Relaxed structures from a DFT study of the reaction O-H* + InCp → O-In* + CpH (first ligand exchange) on hydroxylated α-Al2O3(0001), with 15.3 bridging OH per nm²

They can include metastable forms, forms that only their symmetry keeps from distorting, and reference structures, such as a clean host or a free molecule. Many lattices were held, and may come from another functional. Learned potentials proposed many of the starting structures, and made any amorphous part.

A slab (49 Al, 20 H, 1 In and 84 O atoms), relaxed in r2SCAN+rVV10 with the first 35 atoms held:
154
Lattice="12.5758 0 0 -6.2879 10.891 0 0 0 25" pbc="T T F"
Al 0.001 0 6
Al 8.085 1.556 6
Al 3.594 3.112 6
Al -0.897 4.668 6
Al 7.187 6.224 6
Al 2.696 7.78 6
Al -1.796 9.335 6
O 11.002 0.59 6.137
O 1.299 1.069 6.137
O 3.871 1.453 6.137
O 6.511 2.146 6.137
O 9.383 2.625 6.137
O -0.621 3.009 6.137
O 2.019 3.702 6.137
O 4.892 4.181 6.137
O 7.464 4.565 6.137
O -2.472 5.258 6.137
O 0.401 5.737 6.137
O 2.972 6.121 6.137
O 5.612 6.814 6.137
O -4.091 7.293 6.137
O -1.519 7.677 6.137
O 1.121 8.369 6.137
O 3.994 8.848 6.137
O 6.565 9.233 6.137
O -3.37 9.925 6.137
O -0.498 10.404 6.137
O 2.074 10.789 6.137
Al 5.391 1.038 7.002
Al 0.899 2.594 7.002
Al 8.984 4.149 7.002
Al 4.492 5.705 7.002
Al 0.001 7.261 7.002
Al -4.491 8.817 7.002
Al 3.594 10.373 7.002
Al 2.695 0.52 7.278
Al 10.781 2.077 7.279
Al 6.289 3.631 7.278
Al 1.796 5.186 7.279
Al -2.694 6.74 7.277
Al 5.391 8.299 7.279
Al 0.9 9.855 7.277
O 4.28 0.065 8.281
O 6.789 0.556 8.279
O 9.601 0.931 8.276
O -0.212 1.622 8.276
O 2.299 2.115 8.273
O 5.109 2.486 8.278
O 7.867 3.176 8.278
O 10.378 3.671 8.273
O 0.616 4.047 8.279
O 3.378 4.735 8.28
O 5.887 5.226 8.276
O 8.697 5.599 8.275
O -1.117 6.293 8.275
O 1.399 6.785 8.275
O 4.207 7.154 8.279
O 6.97 7.847 8.277
O -3.093 8.337 8.277
O -0.283 8.712 8.28
O 2.481 9.401 8.28
O 4.994 9.895 8.277
O -4.771 10.268 8.276
Al 8.091 1.556 9.148
Al 3.595 3.109 9.144
Al 7.185 6.221 9.148
Al 2.695 7.777 9.149
Al -1.798 9.333 9.146
Al 0.007 0.003 9.15
Al -0.905 4.668 9.161
Al 5.393 1.033 9.607
Al 0.895 2.601 9.61
Al 8.981 4.15 9.608
Al 4.486 5.705 9.608
Al -0.006 7.266 9.596
Al -4.493 8.818 9.603
Al 3.603 10.375 9.605
O -0.628 3.234 10.444
O 8.369 0.121 10.454
O 11.193 0.483 10.463
O 1.122 0.97 10.461
O 3.875 1.672 10.46
O 6.697 2.025 10.466
O 9.193 2.518 10.461
O 2.216 3.588 10.46
O 4.707 4.074 10.465
O 7.455 4.786 10.455
O -2.287 5.138 10.463
O 0.198 5.655 10.451
O 2.965 6.337 10.473
O 5.796 6.704 10.46
O 8.29 7.183 10.452
O -1.523 7.895 10.469
O 1.309 8.254 10.468
O 3.821 8.74 10.457
O 6.575 9.466 10.458
O -3.18 9.814 10.459
O -0.674 10.287 10.473
Al 2.703 0.517 11.385
Al 10.782 2.087 11.383
Al 6.294 3.625 11.383
Al 1.746 5.175 11.378
Al -2.723 6.715 11.369
Al 5.417 8.312 11.385
Al 0.926 9.849 11.362
Al -0.013 0.044 11.72
Al 8.065 1.572 11.717
Al 3.581 3.129 11.704
Al 7.146 6.241 11.718
Al 2.735 7.791 11.714
Al -1.818 9.338 11.706
Al -0.876 4.683 11.755
O 6.945 0.413 12.604
H 4.842 0.586 12.638
O 9.605 1.1 12.563
O -0.417 1.568 12.614
O 2.481 2.004 12.625
H 0.3 2.23 12.645
O 5.117 2.653 12.561
O 7.658 3.089 12.623
O -2.043 3.559 12.606
H 8.416 3.702 12.646
O 0.642 4.29 12.576
O 3.188 4.673 12.623
O 6.028 5.104 12.605
O 8.676 5.751 12.55
O -1.405 6.197 12.639
O 4.262 7.32 12.553
O 6.779 7.774 12.615
O -2.97 8.225 12.575
H 7.548 8.37 12.631
O -0.268 8.815 12.602
O 2.287 9.316 12.602
O 5.154 9.792 12.599
H 3.032 9.942 12.641
O -4.761 10.457 12.569
O -2.197 10.857 12.624
H 3.938 5.3 12.651
O 1.632 6.698 12.673
H -0.805 6.945 12.718
H 0.836 7.243 12.753
H 7.37 0.142 13.424
H 2.911 1.695 13.428
H -1.634 3.286 13.434
H 6.428 4.827 13.434
H 5.537 9.505 13.433
H 9.778 1.372 13.466
H 5.292 2.903 13.469
H 8.893 5.957 13.459
H 4.387 7.541 13.477
H -2.687 7.976 13.458
H -0.158 9.216 13.469
H -4.618 10.747 13.471
In 1.583 4.847 14.41

A slab (49 Al, 20 H, 1 In and 84 O atoms), relaxed in r2SCAN+rVV10 with the first 35 atoms held:
154
Lattice="12.5758 0 0 -6.2879 10.891 0 0 0 25" pbc="T T F"
Al 0.001 0 6
Al 8.085 1.556 6
Al 3.594 3.112 6
Al -0.897 4.668 6
Al 7.187 6.224 6
Al 2.696 7.78 6
Al -1.796 9.335 6
O 11.002 0.59 6.137
O 1.299 1.069 6.137
O 3.871 1.453 6.137
O 6.511 2.146 6.137
O 9.383 2.625 6.137
O -0.621 3.009 6.137
O 2.019 3.702 6.137
O 4.892 4.181 6.137
O 7.464 4.565 6.137
O -2.472 5.258 6.137
O 0.401 5.737 6.137
O 2.972 6.121 6.137
O 5.612 6.814 6.137
O -4.091 7.293 6.137
O -1.519 7.677 6.137
O 1.121 8.369 6.137
O 3.994 8.848 6.137
O 6.565 9.233 6.137
O -3.37 9.925 6.137
O -0.498 10.404 6.137
O 2.074 10.789 6.137
Al 5.391 1.038 7.002
Al 0.899 2.594 7.002
Al 8.984 4.149 7.002
Al 4.492 5.705 7.002
Al 0.001 7.261 7.002
Al -4.491 8.817 7.002
Al 3.594 10.373 7.002
Al 2.695 0.519 7.276
Al 10.781 2.076 7.279
Al 6.29 3.632 7.277
Al 1.796 5.188 7.279
Al -2.693 6.741 7.278
Al 5.39 8.298 7.279
Al 0.9 9.853 7.277
O 4.276 0.068 8.28
O 6.788 0.56 8.276
O 9.6 0.931 8.276
O -0.212 1.62 8.275
O 2.299 2.115 8.276
O 5.107 2.487 8.279
O 7.868 3.178 8.276
O 10.38 3.672 8.273
O 0.618 4.043 8.28
O 3.377 4.736 8.28
O 5.888 5.227 8.277
O 8.699 5.6 8.275
O -1.114 6.291 8.276
O 1.4 6.783 8.274
O 4.207 7.154 8.282
O 6.97 7.847 8.28
O -3.094 8.339 8.275
O -0.281 8.713 8.274
O 2.482 9.401 8.279
O 4.992 9.892 8.276
O -4.773 10.269 8.278
Al 0 -0.001 9.145
Al 8.089 1.557 9.147
Al 3.593 3.114 9.137
Al -1.792 9.331 9.146
Al -0.901 4.668 9.163
Al 7.188 6.221 9.15
Al 2.693 7.776 9.153
Al 5.396 1.035 9.602
Al 0.895 2.605 9.606
Al 8.988 4.154 9.606
Al 4.485 5.712 9.612
Al -0.002 7.26 9.606
Al -4.494 8.813 9.604
Al 3.591 10.37 9.607
O -0.632 3.222 10.442
O 0.207 5.633 10.448
O 8.36 0.12 10.458
O 11.19 0.477 10.459
O 1.121 0.977 10.466
O 3.872 1.675 10.465
O 6.697 2.034 10.46
O 9.191 2.517 10.455
O 2.223 3.581 10.475
O 4.715 4.078 10.462
O 7.466 4.792 10.456
O -2.283 5.138 10.464
O 2.965 6.335 10.476
O 5.798 6.704 10.468
O 8.3 7.186 10.46
O -1.521 7.904 10.456
O 1.309 8.261 10.455
O 3.812 8.741 10.465
O 6.571 9.465 10.462
O -3.186 9.812 10.459
O -0.685 10.298 10.461
Al 2.697 0.507 11.35
Al 10.77 2.078 11.371
Al 6.312 3.636 11.379
Al 1.752 5.173 11.409
Al -2.685 6.727 11.38
Al 5.398 8.303 11.389
Al 0.902 9.847 11.381
Al -0.019 0.033 11.714
Al 8.063 1.572 11.714
Al 3.615 3.132 11.686
Al 7.169 6.249 11.719
Al 2.683 7.796 11.719
Al -1.82 9.346 11.713
Al -0.876 4.673 11.756
H 0.259 2.252 12.547
O 4.079 0.001 12.608
O 6.935 0.442 12.601
H 4.867 0.576 12.602
O 9.603 1.094 12.558
O -0.425 1.562 12.605
O 5.141 2.659 12.553
O 7.674 3.098 12.617
O -2.052 3.553 12.597
H 8.439 3.702 12.639
O 0.643 4.227 12.573
O 3.188 4.638 12.649
O 6.048 5.111 12.607
O 8.707 5.768 12.56
O -1.329 6.215 12.614
O 1.53 6.69 12.569
H -0.568 6.821 12.638
O 4.223 7.324 12.572
O 6.771 7.773 12.622
O -2.95 8.225 12.599
H 7.538 8.373 12.647
O -0.281 8.888 12.565
O 2.273 9.32 12.621
O 5.157 9.788 12.61
H 3.021 9.944 12.645
O -4.755 10.48 12.564
O 2.534 2.029 12.715
H 3.922 5.282 12.714
H 3.11 1.557 13.336
H 7.326 0.161 13.432
H -1.675 3.284 13.44
H 6.458 4.825 13.428
H -2.558 7.934 13.427
H 5.559 9.498 13.434
H 9.774 1.362 13.461
H 5.319 2.905 13.462
H 8.889 6.009 13.468
H 1.692 6.487 13.492
H 4.375 7.598 13.478
H -0.122 9.152 13.472
H -4.615 10.771 13.467
In 1.672 3.738 14.355

A slab (49 Al, 20 H, 1 In and 84 O atoms), relaxed in r2SCAN+rVV10 with the first 35 atoms held:
154
Lattice="12.5758 0 0 -6.2879 10.891 0 0 0 25" pbc="T T F"
Al 0.001 0 6
Al 8.085 1.556 6
Al 3.594 3.112 6
Al -0.897 4.668 6
Al 7.187 6.224 6
Al 2.696 7.78 6
Al -1.796 9.335 6
O 11.002 0.59 6.137
O 1.299 1.069 6.137
O 3.871 1.453 6.137
O 6.511 2.146 6.137
O 9.383 2.625 6.137
O -0.621 3.009 6.137
O 2.019 3.702 6.137
O 4.892 4.181 6.137
O 7.464 4.565 6.137
O -2.472 5.258 6.137
O 0.401 5.737 6.137
O 2.972 6.121 6.137
O 5.612 6.814 6.137
O -4.091 7.293 6.137
O -1.519 7.677 6.137
O 1.121 8.369 6.137
O 3.994 8.848 6.137
O 6.565 9.233 6.137
O -3.37 9.925 6.137
O -0.498 10.404 6.137
O 2.074 10.788 6.137
Al 5.39 1.038 7.002
Al 0.899 2.594 7.002
Al 8.984 4.149 7.002
Al 4.492 5.705 7.002
Al 0.001 7.261 7.002
Al -4.49 8.817 7.002
Al 3.594 10.373 7.002
Al 2.695 0.517 7.278
Al 10.779 2.074 7.28
Al 6.29 3.63 7.277
Al 1.796 5.191 7.279
Al -2.692 6.743 7.278
Al 5.388 8.299 7.279
Al 0.901 9.853 7.28
O 4.274 0.068 8.282
O 6.785 0.561 8.277
O 9.599 0.935 8.277
O -0.214 1.622 8.28
O 2.295 2.115 8.281
O 5.104 2.488 8.28
O 7.869 3.178 8.282
O 10.384 3.669 8.28
O 0.616 4.039 8.279
O 3.378 4.731 8.274
O 5.891 5.223 8.278
O 8.701 5.596 8.278
O -1.116 6.29 8.274
O 1.401 6.782 8.276
O 4.212 7.155 8.275
O 6.973 7.844 8.278
O -3.094 8.339 8.274
O -0.285 8.713 8.272
O 2.482 9.405 8.276
O 4.991 9.894 8.274
O -4.774 10.269 8.279
Al 3.591 3.116 9.137
Al -0.897 4.671 9.148
Al 7.191 6.222 9.145
Al 6.284 10.887 9.149
Al 8.089 1.552 9.152
Al 2.699 7.785 9.172
Al -1.793 9.33 9.15
Al 5.388 1.033 9.605
Al 0.893 2.592 9.604
Al 8.985 4.147 9.61
Al 4.497 5.714 9.596
Al 0.006 7.267 9.607
Al -4.493 8.812 9.604
Al 3.586 10.367 9.614
O 0.205 5.616 10.439
O 2.991 6.337 10.441
O 1.31 8.265 10.444
O 8.357 0.131 10.456
O 11.185 0.478 10.463
O 1.105 0.963 10.473
O 3.853 1.675 10.464
O 6.689 2.038 10.461
O 9.195 2.523 10.471
O -0.613 3.216 10.479
O 2.196 3.6 10.479
O 4.7 4.075 10.465
O 7.46 4.79 10.468
O -2.281 5.134 10.467
O 5.804 6.698 10.464
O 8.314 7.181 10.456
O -1.516 7.902 10.456
O 3.799 8.739 10.464
O 6.561 9.453 10.451
O -3.186 9.805 10.462
O -0.689 10.301 10.464
Al 2.682 0.497 11.367
Al 10.779 2.064 11.396
Al 6.287 3.629 11.369
Al 1.8 5.261 11.36
Al -2.667 6.733 11.383
Al 5.376 8.301 11.387
Al 0.912 9.846 11.379
Al 8.055 1.582 11.723
Al 3.571 3.106 11.686
Al -0.891 4.667 11.717
Al 7.19 6.257 11.702
Al -1.813 9.359 11.722
Al 6.248 10.868 11.718
Al 2.662 7.763 11.787
O 5.105 2.659 12.55
O -4.765 10.434 12.545
O 4.044 0.006 12.614
O 6.93 0.453 12.602
H 4.814 0.602 12.636
O 9.595 1.117 12.566
O 2.376 2.038 12.61
O 7.639 3.121 12.618
O -2.009 3.547 12.613
H 8.394 3.736 12.645
O 0.672 4.28 12.642
O 3.198 4.607 12.649
H 4.04 5.088 12.637
O 6 5.158 12.613
O 8.715 5.761 12.567
O -1.276 6.201 12.604
O 1.561 6.632 12.566
H -0.498 6.795 12.592
O 4.244 7.437 12.619
O 6.783 7.768 12.601
O -2.92 8.211 12.613
H 7.531 8.388 12.629
O -0.273 8.894 12.555
O 2.264 9.329 12.613
O 5.11 9.775 12.57
H 3.041 9.915 12.638
O -0.455 1.469 12.666
H 1.074 3.399 12.676
H 0.39 1.92 12.756
H 4.663 6.65 12.971
H 7.322 0.148 13.426
H 6.39 4.857 13.44
H -2.499 7.921 13.428
H 5.32 9.414 13.433
H 9.776 1.327 13.482
H 2.744 1.752 13.453
H 5.295 2.838 13.47
H -1.642 3.293 13.464
H 8.867 6.045 13.47
H -0.058 9.067 13.471
H -4.569 10.551 13.474
In 1.683 5.625 14.432

A slab (49 Al, 20 H, 1 In and 84 O atoms), relaxed in r2SCAN+rVV10 with the first 35 atoms held:
154
Lattice="12.5758 0 0 -6.2879 10.891 0 0 0 25" pbc="T T F"
Al 0.001 0 6
Al 8.085 1.556 6
Al 3.594 3.112 6
Al -0.897 4.668 6
Al 7.187 6.224 6
Al 2.696 7.78 6
Al -1.796 9.335 6
O 11.002 0.59 6.137
O 1.299 1.069 6.137
O 3.871 1.453 6.137
O 6.511 2.146 6.137
O 9.383 2.625 6.137
O -0.621 3.009 6.137
O 2.019 3.702 6.137
O 4.892 4.181 6.137
O 7.464 4.565 6.137
O -2.472 5.258 6.137
O 0.401 5.737 6.137
O 2.972 6.121 6.137
O 5.612 6.814 6.137
O -4.091 7.293 6.137
O -1.519 7.677 6.137
O 1.121 8.369 6.137
O 3.994 8.848 6.137
O 6.565 9.233 6.137
O -3.37 9.925 6.137
O -0.498 10.404 6.137
O 2.074 10.788 6.137
Al 5.39 1.038 7.002
Al 0.899 2.594 7.002
Al 8.984 4.149 7.002
Al 4.492 5.705 7.002
Al 0.001 7.261 7.002
Al -4.49 8.817 7.002
Al 3.594 10.373 7.002
Al 2.695 0.519 7.279
Al 10.78 2.074 7.279
Al 6.289 3.63 7.278
Al 1.797 5.189 7.279
Al -2.694 6.742 7.277
Al 5.389 8.299 7.279
Al 0.899 9.853 7.278
O 4.274 0.066 8.278
O 6.787 0.558 8.275
O 9.599 0.932 8.277
O -0.214 1.622 8.279
O 2.296 2.118 8.281
O 5.106 2.488 8.277
O 7.869 3.178 8.279
O 10.381 3.67 8.275
O 0.618 4.042 8.277
O 3.377 4.734 8.28
O 5.888 5.226 8.278
O 8.699 5.599 8.276
O -1.115 6.29 8.274
O 1.401 6.782 8.277
O 4.21 7.156 8.278
O 6.969 7.845 8.281
O -3.095 8.337 8.275
O -0.285 8.711 8.273
O 2.482 9.402 8.278
O 4.991 9.894 8.277
O -4.774 10.267 8.277
Al 0.001 0 9.147
Al 8.087 1.553 9.149
Al 3.595 3.113 9.148
Al -0.896 4.667 9.143
Al 7.189 6.221 9.149
Al -1.795 9.331 9.149
Al 2.699 7.781 9.159
Al 5.387 1.034 9.603
Al 0.9 2.599 9.612
Al 8.98 4.148 9.605
Al 4.488 5.705 9.602
Al -0.001 7.26 9.606
Al -4.494 8.815 9.606
Al 3.59 10.37 9.609
O 0.207 5.623 10.446
O 1.305 8.266 10.446
O 8.359 0.123 10.458
O 11.186 0.476 10.465
O 1.113 0.964 10.463
O 3.862 1.672 10.455
O 6.695 2.031 10.457
O 9.195 2.519 10.462
O -0.624 3.228 10.458
O 2.201 3.601 10.489
O 4.702 4.07 10.462
O 7.458 4.789 10.459
O -2.291 5.141 10.46
O 2.987 6.345 10.467
O 5.788 6.7 10.472
O 8.298 7.184 10.462
O -1.522 7.898 10.455
O 3.803 8.744 10.474
O 6.563 9.457 10.457
O -3.187 9.806 10.464
O -0.689 10.297 10.458
Al 2.695 0.505 11.382
Al 10.778 2.07 11.384
Al 6.292 3.621 11.375
Al 1.784 5.226 11.408
Al -2.685 6.735 11.385
Al 5.387 8.299 11.372
Al 0.896 9.853 11.378
Al 12.556 0.024 11.713
Al 8.062 1.575 11.717
Al 3.567 3.1 11.707
Al -0.918 4.674 11.7
Al 7.167 6.244 11.715
Al 2.624 7.774 11.739
Al -1.817 9.346 11.718
O 5.119 2.641 12.545
H 4.107 5.148 12.535
O -0.272 8.879 12.55
O 6.933 0.446 12.599
H 4.827 0.587 12.637
O 9.602 1.096 12.562
O -0.426 1.539 12.624
O 2.449 1.989 12.612
O 7.655 3.1 12.619
O -2.045 3.55 12.599
H 8.407 3.718 12.647
O 0.621 4.207 12.589
O 3.267 4.65 12.639
O 6.016 5.114 12.585
O 8.705 5.763 12.564
O -1.302 6.197 12.614
O 1.579 6.622 12.616
H -0.519 6.782 12.629
O 6.761 7.764 12.614
O -2.934 8.209 12.608
H 7.517 8.378 12.633
O 2.261 9.325 12.624
O 5.16 9.777 12.622
H 3.011 9.946 12.632
O -4.769 10.429 12.561
O -2.222 10.87 12.619
H 0.323 2.16 12.664
O 4.193 7.375 12.656
H 7.324 0.149 13.426
H 2.848 1.695 13.436
H -1.647 3.269 13.428
H 6.361 4.848 13.442
H -2.521 7.919 13.427
H 4.345 7.948 13.413
H 5.628 9.507 13.419
H 9.773 1.35 13.469
H 5.309 2.839 13.462
H 0.621 4.632 13.451
H 8.866 6.027 13.47
H -0.083 9.088 13.465
H -4.596 10.688 13.467
In 2.615 6.11 14.419
